First-principles data

Within r2SCAN+rVV10, Te substituting for Co (Te_Co) in PtCoO2 in R-3m (on 1 of 7 sublattice sites) is found to have a substitution energy of 5.69 eV.
Within HSE06 hybrid DFT, Si substituting for Sb (site 3 of 4) in InAl5As2Sb4 in P3m1 (1 in 12) (remark: doubtful: it includes the strain energy of another functional's geometry) is found to have a substitution energy of 1.36 eV.
Within r2SCAN meta-GGA, Ti substituting for Hf in ScHf2Co4Si4 in C2/m (1 in 6) is found to have a substitution energy of 0.19 eV.
Within HSE06 hybrid DFT, Cd substituting for In in Ba5Pt2In in Fmmm (1 in 4) is found to have a substitution energy of 0.52 eV.
Hg substituting for Au (Hg_Au) (next to 2 In, 4 Mg and 3 Y) in Mg2Y3Au3In in Cm (on 1 of 9 sublattice sites) was studied in PET-OMat-S (machine-learned potential), where its substitution energy equals 0.99 eV.
Within DFT (PBEsol), Cl substituting for Te (Cl_Te) (site 1 of 6) in HgZn2Te3 in Cm (on 1 of 18 sublattice sites) (remark: doubtful) is found to have a substitution energy of 0.01 eV.
As substituting for Sb (site 2 of 3) in In5AlSb6 in P-4m2 (1 in 24) was studied in PET-OMat-S (machine-learned potential), where its substitution energy equals -0.25 eV.
Within HSE06 hybrid DFT, As substituting for Sn (As_Sn) in SnGe2 in I4_1/amd (on 1 of 10 sublattice sites) is found to have a substitution energy of 0.41 eV.
C substituting for B (site 3 of 3) in GdB4 in P4/mbm (1 in 32) was studied in PET-OMat-S (machine-learned potential), where its substitution energy equals 1.38 eV.
In substituting for Au (In_Au) in LaAuBi in P6_3/mmc (on 1 of 12 sublattice sites) was studied in PET-OMAD-S+D3(BJ) (machine-learned potential), where its substitution energy equals 1.06 eV.
In substituting for Si (In_Si) in LaZnSi in P6_3/mmc (on 1 of 12 sublattice sites) was studied in optB88-vdW (remark: doubtful: it includes the strain energy of another functional's geometry), where its substitution energy equals 0.91 eV.
Within HSE06 hybrid DFT, Pt substituting for Ni (Pt_Ni) in MgNi2P2 in I4/mmm (on 1 of 10 sublattice sites) (remark: doubtful: it includes the strain energy of another functional's geometry) is found to have a substitution energy of 0.22 eV.
Pb substituting for Ta (Pb_Ta) in TaPd2 in Immm (on 1 of 9 sublattice sites) was studied in DFT-LDA (remark: doubtful: it includes the strain energy of another functional's geometry), where its substitution energy equals 1.94 eV.
Within DFT-LDA, Au substituting for Zn (Au_Zn) in B2 YbZn in Pm-3m (on 1 of 16 sublattice sites) (remark: doubtful: it includes the strain energy of another functional's geometry) is found to have a substitution energy of -1.31 eV.
Within DFT (PBEsol), Fe substituting for Sn in SnS2 in I41/amd (1 in 8) is found to have a substitution energy of 0.70 eV.
Pb substituting for Ga (site 3 of 7) in Ga7PAs5Sb in P1 (1 in 14) was studied in AM05 (remark: doubtful: it includes the strain energy of another functional's geometry), where its substitution energy equals 1.55 eV.